Compound, System, Functional, Remark, Result
bond scission of adsorbed Pt(CH2CHCH2)2 that gives Pt(CH2CHCH2)(CH2CHCH)* and H* on platinum (111), -, RPBE//rev-vdW-DF2, this method puts whole depositions too far uphill, "energy change of the surface reaction, each species adsorbed on its own 0.11 eV"
α-cristobalite SiO2(101) with 4.9 single silanols per nm², "reaction O-AlBr2* + NH3 → O-AlBr(NH2)* + HBr (co-reactant's ligand exchange; following O-H* + AlBr3 → O-AlBr2* + HBr; the grafted Al is bonded to one O and one OH of the surface), 1.63 nm² cell", HSE06-D3(BJ)//r2SCAN+rVV10, not checked against measurements, "ΔE_rxn (separated reactants → separated products, best site found) 0.75 eV"
bond scission of adsorbed CH3C(O)O that gives CH2C(O)O* and H* on rhodium (100), -, rev-vdW-DF2, not checked against measurements, "energy change of the surface reaction, each species adsorbed on its own -0.01 eV"
CF3CO(ads) → CCF3(ads) + O(ads) on Ir(111) at an O precoverage of 5.8 nm⁻², 1.03 nm² of surface per periodic cell, r2SCAN+rVV10//rev-vdW-DF2, not checked against measurements, "energy change of the surface reaction, each species adsorbed on its own 0.10 eV"
"elementary step cyclo[C(CH)CHCHCHCH]* → cyclo[C(C)CHCHCHCH]* + H* on Si-terminated HfSi (210), axes b < c < a", -, RPBE//rev-vdW-DF2, not checked against measurements, "energy change of the surface reaction, each species adsorbed on its own 0.30 eV"
CH3CH2I(ads) → C2H5(ads) + I(ads) on Mo(110) at an I precoverage of 5.3 nm⁻², 1.12 nm² of surface per periodic cell, optB88-vdW//rev-vdW-DF2, "not checked against measurements; the layer rearranges into a higher form than its reference, and a lower one may exist", "energy change of the surface reaction, each species adsorbed on its own -0.85 eV"
amorphous Na2Si2O5, "reaction Na-O + H2 → Na-H + H-O of one molecule with one Na-O bond, at one 2.41 Å bond picked for a low transition state, with the attacked Na bonded to 4 O, and the leaving O to 1 Si and 4 Na at angles of 76°, 89°, 112° and 137° to the bond", r2SCAN+rVV10, this method missed its lab check on reaction energies; a learned potential made the glass; other bonds change too; the search is unsure in glasses with a metal, "energy change on reaction, starting from the free gas and the gas-free glass (negative when favoured) 1.32 eV"
amorphous Si36O75H6 cell representing SiO2 with one OH per six silicon atoms, "reaction Si-O + H2S → Si-SH + H-O of one molecule with one Si-O bond, for one representative 1.61 Å Si–O bond, attacked Si coordinated by 4 O, leaving O by 2 Si, Si–O–Si angle 150°", rev-vdW-DF2 on r2SCAN+rVV10 geometries, the same calculation in r2SCAN+rVV10 missed its lab check on reaction energies; the glass is a bond-switching model, "energy change on reaction, starting from the free gas and the gas-free glass (negative when favoured) 1.57 eV"
H transfer to the surface (SiH2I2* → SiHI2* + H*) on the Si-terminated NiSi2(111) slab with a preadsorbed Ni layer of 15.6 atoms nm⁻², 1.15 nm² of surface per periodic cell, RPBE//rev-vdW-DF2, not checked against measurements; an adsorbed state may be short-lived; it may split as it lands, "energy change of the surface reaction, each species adsorbed on its own -0.07 eV"
reaction TiCp2* → Ti(Cp)* + (Cp)* on Si/Ti-terminated C54-TiSi2(131) (axes a < b < c), -, rev-vdW-DF2, "this method puts whole depositions too far uphill; an adsorbate's ring lies on the surface, and has nearly left its metal", "energy change of the surface reaction, each species adsorbed on its own -0.14 eV"
SiI3OCH3* → SiI2OCH3* + I* on the Si-terminated NbSi2(10-12) surface, -, RPBE//rev-vdW-DF2, not checked against measurements, "energy change of the surface reaction, each species adsorbed on its own -1.29 eV"
"β-phase Si3N4(0001) with mixed surface termination, 6.0 NH2 plus 6.0 NH per nm²", "etch step (*N)2(*NH)SiF + HF(g) + HF(g) → (*N)2SiF2···*NH2 + HF(g) (HF adding across the Si-N back bond (to *NH), with a second HF as the proton's relay), simulation cell with a 1.50 nm² cross-section parallel to the surface", rev-vdW-DF2//r2SCAN+rVV10, not checked against measurements, "reaction energy from the separated reactants to the separated products 0.16 eV; reaction energy from the separated reactants to the adsorbed products, before desorption -0.54 eV; desorption energy of the volatile product 0.70 eV"
"CF3C(O)CHC(CF2)OH* → CF2C(O)CHC(CF3)O* + H* on η2-CuAl(001) (Al/Cu-terminated, axis convention b < c < a)", -, RPBE//rev-vdW-DF2, not checked against measurements, "energy change of the surface reaction, each species adsorbed on its own -1.06 eV"
"SiH3Cl(ads) → SiH3(ads) + Cl(ads) on WSi2(112) (tetragonal, Si termination, O precoverage 12.9 nm⁻²)", 1.24 nm² of surface per periodic cell, optB88-vdW//rev-vdW-DF2, not checked against measurements; the surface itself rearranges; it may split as it lands; may include a further rebuilding of the surface, "energy change of the surface reaction, each species adsorbed on its own -0.50 eV"
fluorine-terminated bixbyite-type Y2O3(111) with a F surface density of 3.1 nm⁻², "ligand transfer F* + AlCl(CH3)2 → CH3* + AlFCl(CH3), which hands CH3 to a top Y atom (originally bonded to 3 O and 3 F), simulation cell with a 1.94 nm² cross-section parallel to the surface", HSE06-D3(BJ)//r2SCAN+rVV10, not checked against measurements; the ligand ends on another atom, reaction energy from the separated reactants to the separated products 0.86 eV
the reaction Al(dmap)(CH3)* → Al(dmap)* + CH3* on Al/Cu-terminated θ-CuAl2(101), dmap: 1-dimethylamino-2-propoxide, rev-vdW-DF2, this method puts whole depositions too far uphill, "energy change of the surface reaction, each species adsorbed on its own 0.19 eV"